Calculated properties

| compound | case | method | remark | monolayer formation energy per molecule from the uncoated substrate and the vapor (negative values favorable) [eV] |
|---|---|---|---|---|
| bare rutile SnO2(110) | ordered monolayer of the carboxylic acid C13H10O2 (R-COOH → RCOO* + H*, R = biphenyl-4-yl, H* on a surface anion), 2.33 molecules per nm², 1 per cell | optB88-vdW on rev-vdW-DF2 geometries | not checked against measurements; sensitive to the slab's thickness | -3.26 |
| clean Ta(110) | ordered monolayer of the carboxylic acid C12H25NO2 (R-COOH → RCOO* + ½ H2, R = 11-aminoundecyl), 5.21 molecules/nm², 2 per cell | BEEF-vdW on rev-vdW-DF2 geometries | not checked against measurements; a carboxylate has bent over, and binds through its carbon too | -3.46 |